DFT results

MnCr2TeO8 (Cmmm) by r2SCAN+U and HSE06 -> band center of the strongest IR absorption 505 cm⁻¹, absolute infrared intensity of the most intense band 3525 km/mol, IR intensity summed over all modes 11535 km/mol, highest longitudinal-optic (LO) polar mode frequency 834 cm⁻¹
MoPO4 (Cmcm) by r2SCAN+U and HSE06 -> band center of the strongest IR absorption 878 cm⁻¹, absolute infrared intensity of the most intense band 1519 km/mol, IR intensity summed over all modes 5249 km/mol, highest longitudinal-optic (LO) polar mode frequency 1196 cm⁻¹
BaAg₂GeS₄ (I4̄2m, no. 121) by DFT (r2SCAN) -> band center of the strongest IR absorption 389 cm⁻¹, absolute infrared intensity of the most intense band 644 km/mol, IR intensity summed over all modes 2065 km/mol, highest longitudinal-optic (LO) polar mode frequency 409 cm⁻¹
ThCN (C2/m) by DFT (r2SCAN) -> band center of the strongest IR absorption 384 cm⁻¹, absolute infrared intensity of the most intense band 1032 km/mol, IR intensity summed over all modes 3783 km/mol, highest longitudinal-optic (LO) polar mode frequency 613 cm⁻¹
Ag₃ZnF₈ (Cm, no. 8) by r2SCAN and HSE06 -> band center of the strongest IR absorption 480 cm⁻¹, absolute infrared intensity of the most intense band 554 km/mol, IR intensity summed over all modes 3503 km/mol, highest longitudinal-optic (LO) polar mode frequency 569 cm⁻¹
Li5TaO5 (C2/m) by DFT (r2SCAN) -> band center of the strongest IR absorption 346 cm⁻¹, absolute infrared intensity of the most intense band 1695 km/mol, IR intensity summed over all modes 8902 km/mol, highest longitudinal-optic (LO) polar mode frequency 828 cm⁻¹
CoGeF₆ (R3̄, no. 148) by r2SCAN+U and HSE06 -> band center of the strongest IR absorption 598 cm⁻¹, absolute infrared intensity of the most intense band 746 km/mol, IR intensity summed over all modes 2054 km/mol, highest longitudinal-optic (LO) polar mode frequency 691 cm⁻¹
silver aluminium diselenide (P4̄m2, no. 115) by r2SCAN+rVV10 and r2SCAN -> band center of the strongest IR absorption 321 cm⁻¹, absolute infrared intensity of the most intense band 681 km/mol, IR intensity summed over all modes 981 km/mol, highest longitudinal-optic (LO) polar mode frequency 421 cm⁻¹
alpha-antimony dioxide by DFT (r2SCAN) -> band center of the strongest IR absorption 338 cm⁻¹, absolute infrared intensity of the most intense band 424 km/mol, IR intensity summed over all modes 2920 km/mol, highest longitudinal-optic (LO) polar mode frequency 814 cm⁻¹
Mg₆Se₅S (C2/m, no. 12) by DFT (r2SCAN) -> band center of the strongest IR absorption 203 cm⁻¹, absolute infrared intensity of the most intense band 1259 km/mol, IR intensity summed over all modes 5785 km/mol, highest longitudinal-optic (LO) polar mode frequency 333 cm⁻¹
BaMg₃GeN₄ (Cm, no. 8) by DFT (r2SCAN) -> band center of the strongest IR absorption 392 cm⁻¹, absolute infrared intensity of the most intense band 1332 km/mol, IR intensity summed over all modes 8504 km/mol, highest longitudinal-optic (LO) polar mode frequency 769 cm⁻¹
SrLaInO₄ (Pca2₁, no. 29) by DFT (r2SCAN) -> band center of the strongest IR absorption 310 cm⁻¹, absolute infrared intensity of the most intense band 686 km/mol, IR intensity summed over all modes 5349 km/mol, highest longitudinal-optic (LO) polar mode frequency 624 cm⁻¹